First-principles data

1. bare Ag(111), ordered monolayer of the sulfonic acid C4H10O3S (R-SO3H → RSO3* + ½ H2, R = butyl): BEEF-vdW on rev-vdW-DF2 geometries (remark: not checked against measurements; a small difference, which magnifies errors) reaction energy per additional molecule as coverage goes from 3.47 to 3.97 nm⁻² (negative if favourable) -2.2 eV, reaction energy per additional molecule as coverage goes from 3.97 to 4.63 nm⁻² (negative if favourable) -0.2 eV
2. Q³ α-cristobalite SiO2(101) surface (4.9 SiOH nm⁻²), band of the skeletal bend at SiH bonded to two N and O (mixed with the skeletal bend at N bonded to two C, Hf and Si; one mode per cell) at the reacting site after the step Hf-O-H* + SiH(NMe2)3 → Hf-O-SiH(NMe2)2* + HNMe2 (earlier: HfCl4 binds at O-H and loses Cl as HCl, then H2O replaces the grafted group's Cl with OH, releasing HCl (three times)), 1.6 nm² cell: PBEsol (remark: not checked against measurements; the product may have lower forms) out-of-plane IR intensity per cell 2.3 km/mol
3. ordered Hf0.5Zr0.5O2 in Pc, complex formed by a substitutional F impurity at the O site and a substitutional La impurity at the Zr site (F_O–La_Zr), polar orthorhombic phase, Hf and Zr in alternate (001) planes, charge +1, spin 1/2, on the O site with 2 Hf and 1 Zr at a mean 2.11 Å, about C1 symmetry, nucleus: O with 1 O at 2.07 Å, 1 Hf at 2.09 Å, 1 Zr at 2.12 Å and 1 La at 2.32 Å, with the most spin: HSE06 (remark: a lower, rearranged state exists) isotropic ¹⁷O HFCC -61.2 MHz, axial component of the ¹⁷O hyperfine tensor, (A∥ − A_iso)/2 -86.3 MHz, ¹⁷O quadrupole coupling constant -8.99 MHz, asymmetry of the EFG tensor 0.39, ∫(ρ↑ − ρ↓) dV over the atom's Voronoi cell 0.524 electrons, atomic s spin population ρs (PAW sphere) 0.011 electrons
4. amorphous In-Ga-Zn oxide (In:Ga:Zn = 1:4:1), O atom (bonded to 3 Ga; 2.74 Å from the defect) at an O vacancy (charge +2; the missing O was bonded to 2 Ga and 2 Zn; nearest metals Ga at 2.0 Å, Zn at 2.4 Å, Ga at 2.8 Å, Zn at 2.9 Å and Zn at 3.3 Å): HSE06 on r2SCAN geometries (remark: such values missed their lab check; a learned potential made the glass) ¹⁷O quadrupolar coupling constant C_Q 6.35 MHz
5. Ru(0001)-(2×2) with 0.25 ML of O in hcp sites, F atom (bonded to C, and to Ru of the surface) of intact adsorbed CF2, coverage 0.99 per nm²: r2SCAN ΔSCF on r2SCAN+rVV10 geometries (remark: its lab check passed, but had no case like this; at best metastable, as a reacted form is lower) binding energy of the F 1s photoemission line (zero at the Fermi level, calibrated using one measured line) 685.41 eV
6. gallium zinc oxide (amorphous, 2 Ga per 1 Zn), O atom (bonded to 3 Ga; 2.88 Å from the defect) at an O vacancy holding one H (charge +1; as H on metal; the missing O was bonded to 2 Ga and 1 Zn; nearest metals Ga at 2.1 Å, Zn at 2.4 Å, Ga at 2.5 Å, Ga at 2.6 Å and Zn at 3.2 Å): LAK on r2SCAN geometries (remark: such values missed their lab check; a learned potential made the glass) ¹⁷O quadrupolar coupling constant C_Q 4.26 MHz
7. monoclinic ZrO2, complex formed by a substitutional Cl impurity at the O site and a substitutional Y impurity at the Zr site (Cl_O–Y_Zr), charge +1, spin 1/2, on the O site with 3 Zr at a mean 2.09 Å, about C1 symmetry, nucleus: Zr with 7 O at 2.04 to 2.28 Å, 2.21 Å from the atom with the most spin: PBEsol on HSE06 geometries (remark: this charge is never the stable one) ⁹¹Zr quadrupole coupling constant CQ 19.4 MHz, ∫(ρ↑ − ρ↓) dV over the atom's Voronoi cell -0.010 electrons
8. clean GaN(10-10), ordered monolayer of the thiol C2H6S (R-SH → RS* + H*, R = ethyl, H* on a surface anion), 3.04 molecules per nm², 1 per cell: r2SCAN+rVV10 on rev-vdW-DF2 geometries (remark: not checked against measurements) average reaction energy per adsorbate (uncoated surface and gas as reference, negative = favourable) -3.06 eV
9. amorphous Ga-Zn oxide (Ga:Zn = 1:5), Zn atom (neighbours O at 1.90, 1.96, 1.96 and 2.01 Å; nearest metal Zn at 2.59 Å; 3.76 Å from the defect) at an O vacancy (charge +2; the missing O was bonded to 1 Ga and 2 Zn; nearest metals Ga at 2.4 Å, Zn at 2.7 Å, Zn at 2.7 Å, Zn at 2.7 Å and Zn at 2.8 Å): HSE06 on r2SCAN geometries (remark: such values missed their lab check; a learned potential made the glass; the sign means little, as η is near 1) ⁶⁷Zn quadrupole coupling C_Q (eQV_zz/h) -17.8 MHz, asymmetry ηQ of the quadrupole coupling tensor 0.88
10. second intermediate in the aqueous cleavage of the Al-N bond of Al(OH)2(H2O)-NHAl(OH)2(H2O) (a cluster model of AlN) by oxalic acid, 3 further explicit waters, etchant at 1 mol/L, a path on which the metal first binds the new group; at this point: with the bond whole and a new group other than water on the metal: ωB97M-V/SMD//B3LYP-D4 Al-N Wiberg bond order (bond to the leaving group) 0.43, IAO charge on the central Al atom 1.44 e, partial charge on the leaving nitrogen from intrinsic atomic orbital analysis -1.05 e
11. clean anatase TiO2(101), C atom (bonded to 3 H and C) of intact adsorbed EtSH, coverage 0.86 per nm²: r2SCAN ΔSCF on r2SCAN+rVV10 geometries (remark: its lab check passed, but had no case like this) binding energy Eb of the carbon 1s level with respect to the vacuum level of the surface without adsorbates (calibrated to one measured line) 290.41 eV
12. rutile GeO2 in P42/mnm, complex formed by a substitutional Ga impurity at the Ge site and a substitutional Si impurity at the Ge site (Ga_Ge–Si_Ge), charge 0, spin 1/2, about Cs symmetry, nucleus: O with 1 Si at 1.83 Å and 2 Ge at 1.92 Å, 2.51 Å from the atom with the most spin, mean of 2 alike: HSE06 PAW-sphere p spin population of the atom 0.052 electrons